Simulation summary

## Y₃Se in No. 187
r2SCAN+rVV10 results
nearest-neighbour Y–Se distance: 2.91 Å
minimum Y–Y interatomic distance: 3.59 Å

## Sc₄MoRu₅ in No. 123
r2SCAN results
nearest-neighbour Mo–Ru distance: 2.67 Å
nearest-neighbour Sc–Ru distance: 2.70 Å

## YRhSb₂ in No. 129
r2SCAN results
nearest-neighbour Rh–Sb distance: 2.64 Å
minimum Sb–Sb interatomic distance: 3.09 Å
nearest-neighbour Y–Sb distance: 3.22 Å

## Mg₅Au₆In in No. 71
r2SCAN results
nearest-neighbour Mg–Au distance: 2.79 Å
nearest-neighbour Au–In distance: 2.92 Å

## Ba₂Pt₆GaAs in No. 166
r2SCAN results
nearest-neighbour Pt–As distance: 2.45 Å
nearest-neighbour Pt–Ga distance: 2.53 Å
nearest-neighbour Ba–Pt distance: 3.30 Å

## Pt₅Cu in No. 65
r2SCAN results
nearest-neighbour Pt–Cu distance: 2.70 Å
minimum Pt–Pt interatomic distance: 2.70 Å

## CsTlTeSe3 in Cmcm
r2SCAN+rVV10 results
nearest-neighbour Te–Se distance: 2.50 Å
nearest-neighbour Tl–Se distance: 3.14 Å
nearest-neighbour Cs–Se distance: 3.68 Å

## HfPd₆Au₅ in No. 65
r2SCAN results
nearest-neighbour Pd–Au distance: 2.77 Å
nearest-neighbour Hf–Pd distance: 2.78 Å

## ZnIn₄Ga₃ in No. 12
r2SCAN results
nearest-neighbour Zn–Ga distance: 2.73 Å
minimum Ga–Ga interatomic distance: 2.74 Å
nearest-neighbour In–Ga distance: 2.84 Å

## UTeI in Pmmn
r2SCAN+rVV10 results
nearest-neighbour U–I distance: 3.14 Å
nearest-neighbour U–Te distance: 3.14 Å

## RbBaPuO₄ in No. 107
r2SCAN+U results
nearest-neighbour Pu–O distance: 2.02 Å
nearest-neighbour Ba–O distance: 2.67 Å
nearest-neighbour Rb–O distance: 2.72 Å

## Tl₂PbCeS₄ in No. 10
r2SCAN+rVV10 results
nearest-neighbour Ce–S distance: 2.69 Å
nearest-neighbour Pb–S distance: 2.93 Å
nearest-neighbour Tl–S distance: 3.12 Å

## Mg₂Pt₂Zn₃ in No. 12
r2SCAN results
nearest-neighbour Pt–Zn distance: 2.53 Å
nearest-neighbour Mg–Pt distance: 2.73 Å

## LaCu₂In₄ in No. 62
r2SCAN results
nearest-neighbour Cu–In distance: 2.67 Å
nearest-neighbour La–In distance: 3.27 Å

## TiFeRhIn in No. 216
r2SCAN results
nearest-neighbour Fe–In distance: 2.70 Å
nearest-neighbour Rh–In distance: 2.70 Å
nearest-neighbour Ti–Fe distance: 2.70 Å

## CsAgCdO₂ in No. 67
r2SCAN results
nearest-neighbour Ag–O distance: 2.08 Å
nearest-neighbour Cd–O distance: 2.24 Å
nearest-neighbour Cs–O distance: 3.02 Å

## WMoTe2Se2 in P-6m2
r2SCAN+rVV10 results
nearest-neighbour W–Se distance: 2.56 Å
nearest-neighbour Mo–Te distance: 2.70 Å

## Rb₂SnBr₄ in No. 65
r2SCAN+rVV10 results
nearest-neighbour Sn–Br distance: 2.98 Å
nearest-neighbour Rb–Br distance: 3.39 Å

## LaCeBr₆ in No. 38
r2SCAN+rVV10 results
nearest-neighbour Ce–Br distance: 2.94 Å
nearest-neighbour La–Br distance: 2.97 Å

## Li₂TbSbSe₄ in No. 10
r2SCAN results
nearest-neighbour Li–Se distance: 2.83 Å
nearest-neighbour Sb–Se distance: 2.86 Å
nearest-neighbour Tb–Se distance: 2.87 Å

## Sc2W2Si2C in C2/m
r2SCAN results
nearest-neighbour W–C distance: 1.98 Å
minimum Si–Si interatomic distance: 2.37 Å
nearest-neighbour Sc–C distance: 2.45 Å

## Hf2CuGe4 in Cmcm
r2SCAN results
nearest-neighbour Cu–Ge distance: 2.46 Å
minimum Ge–Ge interatomic distance: 2.60 Å
nearest-neighbour Hf–Ge distance: 2.75 Å

## NaCuZnF6 in P-31c
r2SCAN results
nearest-neighbour Cu–F distance: 1.89 Å
nearest-neighbour Zn–F distance: 2.03 Å
nearest-neighbour Na–F distance: 2.32 Å

## Pr3Co11B4 in P6/mmm
r2SCAN results
nearest-neighbour Co–B distance: 2.07 Å
minimum Co–Co interatomic distance: 2.45 Å
nearest-neighbour Pr–Co distance: 2.92 Å